Calculated properties

- CoRu2Sc3, (110) surface slab, around 9 Å thick, {110} surface in the parent cubic setting, substitutional Mg on the outermost Co sites: PBEsol theoretical E_gap 0.00 eV
- monoclinic NiCuSrF6(100) slab (No. 5), slab thickness = 10.8 Å: HISS electron affinity 3.67 eV
- trigonal Nb2TiPtS8 (No. 156): r2SCAN DOS within ~0.4 eV of EF 0.370 states/eV per atom
- tetragonal AlSr2O4 (No. 139): MS0 (remark: doubtful: it includes the strain energy of another functional's geometry) ΔEf -2.84 eV per atom
- monoclinic ordered Fe2Co3Al0.5Ga0.5 (No. 12): r2SCAN mass density 8.157 g/cm^3, average nearest-neighbor distance ⟨dNN⟩ 2.434 Å, a-axis length 8.011 Å, length of lattice vector b 5.692 Å, c-axis lattice parameter 6.339 Å, angle β between the conventional lattice vectors a and c 108.4 deg
- hexagonal Zn3Se2Te (No. 186): r2SCAN theoretical widest DOS gap near the Fermi level EF 1.076 eV, theoretical gap between the highest occupied and lowest unoccupied levels 1.076 eV
- Ga3PAs2 (C2/m): HSE06 volume 18.2 Å³/atom
- orthorhombic Mo6Ta5Zr(001) slab (No. 71), slab thickness = 20.4 Å: HSE06 (remark: doubtful: it includes the strain energy of another functional's geometry) surface formation energy 2.93 J/m²
- Y2SnC (R-3m): PBEsol DOS within ~0.2 eV of EF 0.361 states/eV per atom, mean Fermi speed 5.405 10⁵ m/s, Voigt–Reuss–Hill shear modulus 51.04 GPa, Young's modulus E in the Hill approximation 127.1 GPa, C11 159.4 GPa, C12 47.08 GPa
- La3PSe2 (P-3m1), neutral Se vacancy, 24-atom cell, from the pure elements: HSE06 (remark: doubtful: it includes the strain energy of another functional's geometry) formation enthalpy 4.73 eV
- tetragonal CuRh3 (No. 139), substitutional Ni impurity at the Cu site (Ni_Cu), 1 in every 8 substituted: MACE-MPA-0 (machine-learned potential) substitution energy E_sub -0.04 eV
- trigonal InCuAg4 (No. 156): vdW-DF2 theoretical E_gap 0.00 eV
- tetragonal Ga2Ni5Si (No. 139): HSE06 DOS within ~0.2 eV of EF 0.302 states/eV per atom
- rhombohedral AgAu2PdCa4(11-20) slab (No. 166), slab thickness = 10.1 Å: PBEsol DOS within ~0.2 eV of EF 0.602 states/eV per atom
- tetragonal Sn2Pt9Sc (No. 123), substitutional Ge impurity at the Sn site (Ge_Sn), 1 in every 4 substituted: PET-OMat-S (machine-learned potential) substitution energy E_sub 0.57 eV
- trigonal Ga4Co2Hf3 (No. 143), neutral missing Ga atom (V_Ga) (9-fold site), supercell of 27 atoms: rev-vdW-DF2 DOS within ~0.4 eV of EF 0.560 states/eV per atom